Simulation summary

Calculations on a slab model of the (100) surface of FeSb₂O₆ (thickness: approx. 9 Å) with LDA yield a magnetic moment per atom of 0.47 Bohr magnetons per atom.
Calculations on the (010) surface of RbNa4I5 [C2/m] (4.6 Å film) with LDA yield a VBM depth below vacuum of 5.70 eV.
Calculations on the (010) surface of HfZrO4 [Pc] (15.1 Å film) with r²SCAN (remark: doubtful: it includes the strain energy of another functional's geometry) yield a surface formation energy of 2.06 J m-2.
With rVV10, we obtain for a Vac_Mn× center in MnVSe₃ [Pm] (pure-element reservoirs, 30-atom supercell) (remark: doubtful: the cells may be in different spin or electronic states, so their differences needn't come from the stated change) a formation enthalpy of 0.86 eV.
With r²SCAN, we obtain for a V_W× center (site 1 of 2) in TaW₃Mo₄ [Pmmm] (32 atoms per supercell) an average outward movement of the atoms coordinating the defect site of -0.023 Å and a maximum atomic displacement in the host lattice of 0.032 Å.
Calculations on the (100) surface of AgCd₂GaO₄ [I4̄2m] (12.8 Å slab) with HSE yield a calculated band gap of 1.32 eV.
Calculations on a V_In× center (next to 2 Hg and 4 Te) in In₄HgTe₃ [P2/c] (pure-element reservoirs, 32-atom supercell) with r²SCAN yield a formation enthalpy of 0.41 eV.
Calculations on a neutral Y-on-Sc antisite in Y5Sc3As8 [R-3m] (32-atom cell) with MN12-SX yield a calculated maximum gap around the Fermi energy of 0.202 eV and a calculated HOMO-LUMO gap of 0.202 eV.
Calculations on the (010) surface of Ta₅W [Cmmm] (13.8 Å slab) with HISS yield a calculated band gap of 0.00 eV.
Calculations on Hg substituting for Ag in a sheet of AgAuCl4 (1 in 6) with GGA-PBEsol yield a calculated maximum gap around the Fermi energy of 0.787 eV and a calculated HOMO-LUMO gap of 0.000 eV.
Calculations on germania [Cc] with r²SCAN yield a shortest nearest-neighbor distance of 1.735 Å.
Calculations on Ni₆TiSi₃Ge [Amm2] with r²SCAN yield a density of 7.019 g/cc, a mean distance to the closest neighbouring atom of 2.288 Å, an a-axis lattice constant of 3.503 Å, a unit-cell parameter b of 6.577 Å, a c-axis length of 11.44 Å and a mean separation ⟨d⟩ between germanium and its 6 closest neighbors of 2.369 Å.
With GGA-PBEsol, we obtain for a neutral Ir vacancy in IrCu2Al4 [Cmmm] (28-atom cell, from the pure elements) (remark: doubtful) a formation enthalpy of 3.15 eV.
With r²SCAN, we obtain for MgPd5Ga2 [Fmmm] a calculated band gap of 0.00 eV.
Calculations on Lu substituting for Yb (3-fold site) in Yb5Cu2Cd [Fmmm] (1 in 20) with AM05 yield a DOS within ~0.4 eV of EF of 0.617 states/eV per atom.
Calculations on a Ti_Hf center (7-fold site) in Hf₅AgSn₃ [P6₃/mcm] (sublattice concentration 1/20) with HSE yield a ΔE_sub of 0.22 eV.
Calculations on the (112̄0) surface of 15R-zinc sulphide (5.7 Å slab) with LDA (remark: doubtful: it includes the strain energy of another functional's geometry) yield a surface formation energy of 0.66 J m-2.
With r²SCAN, we obtain for a V_Ca× center in Ca₂Ru₃O₈ [C2/m] (pure-element reservoirs, 26-atom supercell) (remark: doubtful: it includes the strain energy of another functional's geometry) a formation enthalpy of 6.85 eV.
With r²SCAN, we obtain for a 2D form of HfTiPt₂Se₈ a VBM depth below vacuum of 5.72 eV.
With GGA-PBEsol, we obtain for the (101) surface of Ru2CoAl3 [P4/mmm] (8.4 Å film) a magnetic moment per atom of 0.10 Bohr magnetons per atom.
With r²SCAN+D3(BJ)-ATM, we obtain for a neutral Cu interstitial in SrSnP2O8 [P-3] (36-atom cell, from the pure elements) a formation enthalpy of 3.68 eV.
With HSE, we obtain for Si substituting for C in Hf3NbCN2 [I4mm] (1 in 5) (remark: doubtful: it includes the strain energy of another functional's geometry) a ΔE_sub of 4.30 eV.
With PET-OMat-S (machine-learned potential), we obtain for a Zn_Cd center in Ag₂CdGeS₄ [Pna2₁] (sublattice concentration 1/4) a ΔE_sub of -0.25 eV.
Calculations on Mn substituting for Al in Pt3Al [I4/mcm] (1 in 8) with HSE (remark: doubtful: the cell's symmetry or starting geometry may have kept it from a lower structure) yield a DOS within ~0.4 eV of EF of 0.481 states/eV per atom and a DOS spin polarization near EF of 2.83 %.
With PET-MAD-S 1.6 (machine-learned potential), we obtain for Sr₃YPd₄ [Cm] a transverse elastic wave velocity in the polycrystal of 1.732 km s⁻¹ and a Debye temperature ΘD from the average sound velocity of 196.0 K.
Calculations on the (112̄0) surface of Ba₂Ag₂AsSb [P6̄m2] (9.4 Å slab) with SG4 yield a conduction band minimum below the vacuum level of 2.84 eV.
Calculations on the (110) surface of BaY4In5 [P4/mmm] (10.7 Å film) with SOGGA yield a DOS within ~0.2 eV of EF of 0.763 states/eV per atom.
Calculations on the (100) surface of Y3Pd2 [P4/mbm] (15.4 Å film) with optB88-vdW yield a DOS within ~0.2 eV of EF of 1.014 states/eV per atom.
With GGA-PBEsol, we obtain for a W_Bi center in Sc₄BiTe₂Se [P2/m] (sublattice concentration 1/4) a DOS within ~0.4 eV of EF of 0.584 states/eV per atom.
Calculations on Ba₂Sr₂Se₃Te [I4/mmm] with HSE yield an elastic tensor component C44 of 17.46 GPa, a mixing energy relative to Ba₄Se₃Te and Sr₄Se₃Te in the I4/mmm structure of 34.79 meV atom⁻¹, a Voigt-Reuss-Hill Poisson ratio ν_VRH of 0.245, a polycrystalline longitudinal sound velocity of 3.815 km s⁻¹, a transverse elastic wave velocity in the polycrystal of 2.218 km s⁻¹ and a Debye temperature ΘD from the average sound velocity of 222.5 K.
Calculations on a V_Co× center in Mo₂CoNi [I4/mmm] (pure-element reservoirs, 32-atom supercell) with MACE-MPA-0 (machine-learned potential) yield a formation enthalpy of 2.04 eV.
With GGA-PBEsol, we obtain for an Au_Pt center (site 2 of 2) in PtSi₃As₂ [P1] (sublattice concentration 1/6) a calculated HOMO-LUMO gap of 0.000 eV.